Compound; System; Functional; Remark; Molecular adsorption energy (negative if bound) [eV]
bare Cu(111); MoF6 adsorbed, 0.88 nm² cell; rev-vdW-DF2//r2SCAN+rVV10; this method missed its lab check on desorption; -0.82
amorphous HfO2 with 6.7 OH per nm²; "MoCl5 adsorbed on a full inhibitor layer of (dimethylamino)trimethylsilane (bound by SiMe3(NMe2) + H* → SiC3H9* + C2H7N; 2.5 per nm²), less one molecule per cell,, 1.19 nm² cell"; optB88-vdW//r2SCAN+rVV10; "not checked against measurements; includes a rearrangement of the surface; one patch of a glass that a learned potential made"; -2.09
amorphous Si3N4 with 4.3 NH2 and 4.3 NH per 100 Å² of surface; (1-ethyl-1,4-cyclohexadiene)(ethylbenzene)ruthenium adsorbed, 1.16 nm² surface unit cell; ωB97M-V//r2SCAN+rVV10; "not checked against measurements; crowded by its periodic images; one patch of a glass that a learned potential made; the slab has a lower form"; -1.13
non-crystalline Ta2O5 with 4.7 surface OH groups per square nanometer; bis(cyclopentadienyl)ruthenium adsorbed, 1.27 nm² surface unit cell; optB88-vdW//r2SCAN+rVV10; "not checked against measurements; one patch of a glass that a learned potential made; the slab has a lower form"; -1.21